Compound	Case	Method	Remark	Result
InGaZnO4 in a low-density amorphous state at 5.24 g/cm³	Ga atom (bonded to 4 O at 1.83 to 1.89 Å) (the lower in coupling of 2 such), quenched structure 4, no defects	r2SCAN meta-GGA	such values missed their lab check; a learned potential made the glass	nuclear quadrupole coupling constant C_Q of ⁷¹Ga -8.3 MHz; quadrupolar asymmetry 0.47
ligand detachment step on Al3Ti(110) with Al termination (Ti(CH3C(CH2)CH3)I3* → TiI3* + CH3C(CH2)CH3*)	-	harmonic transition-state theory on optB88-vdW//rev-vdW-DF2	the same calculation in rev-vdW-DF2 missed its lab check on barriers; the saddle has no imaginary mode on a rigid slab	lg(k_fwd/s⁻¹) at 200 °C 10.8; lg(k_fwd/s⁻¹) at 300 °C 11.2; lg(k_fwd/s⁻¹) at 400 °C 11.5; log10 kb (s⁻¹ per site, unit coverages) at 300 °C 7.6
amorphous indium gallium oxide with an atomic In:Ga ratio of 1:5	O atom (bonded to 3 Ga; 2.87 Å from the defect) at an O vacancy (charge 0; the missing O was bonded to 4 Ga; nearest metals Ga at 1.3 Å, Ga at 1.6 Å, Ga at 2.3 Å, Ga at 2.3 Å and Ga at 3.4 Å)	r2SCAN meta-GGA	not checked against measurements; a learned potential made the glass; with the core hole its sign may differ	initial-state O 1s core-level binding energy shift relative to the O average in the defect-free film -0.05 eV; change in the atom's initial-state O 1s binding energy on introducing the defect -0.16 eV
O_i at the asymmetric 70° GB (10 -6 -4 1)/(8 -6 -2 -9), hcp Ru	site no. 100 of 137 in order of increasing energy from a machine-learning potential, 0.99 solutes per nm²	r2SCAN meta-GGA	not checked against measurements	segregation energy relative to the most stable bulk Ru site (negative = bound) -0.77 eV
gas-phase dissociative electron attachment e⁻ + HfCpF3 → HfF3⁻ + Cp	-	B2GP-PLYP-D3(BJ)//ωB97X-D3(BJ)	not checked against measurements	minimum energy thermochemically required for the reaction at 0 K 3.25 eV
a-SiO2 with an OH site density of 4.1 sites/nm²	MoCl5 adsorbed on a full inhibitor layer of butyltrihydroxysilane (bound by Si(nBu)(OH)3 + H* → SiC4H11O2* + H2O; 2.8 per nm²), 1.45 nm² surface unit cell	transition-state theory on HSE06-D3(BJ)//r2SCAN+rVV10	not checked against measurements; one patch of a glass that a learned potential made; the slab has a lower form; with estimated vibrations	molecular desorption activation energy from the local Arrhenius slope at 400 °C 1.13 eV; log10 k_des (k_des in s⁻¹) for desorption of the intact molecule at 250 °C 6.6; log10 k_des (k_des in s⁻¹) for desorption of the intact molecule at 400 °C 9.0; log10 k_des (k_des in s⁻¹) for desorption of the intact molecule at 550 °C 10.5
diamond cubic silicon	Na at an interstitial site, using elemental reference phases for the atomic chemical potentials	r2SCAN with HSE06 band edges	a lower state may be missing; not checked against measurements	defect formation energy at mid-gap 1.53 eV; equilibrium charge state for a mid-gap Fermi level 1 e
a free-standing (001) film of 6 cation layers cut from polar orthorhombic (Pca21) HfO2	polar axis c, 1×2 cell, with 2 × (OH⁻ added on the positive face and H⁺ added on the negative face), doped with 1 N for O and 1 F for O per 52 Å² cell, dopants in the outermost cation layer at the polarization's negative face	r2SCAN+rVV10	not checked against measurements	minimum N–F distance 3.00 Å; average change in the vectors between bonded atoms far from any dopant 0.01 Å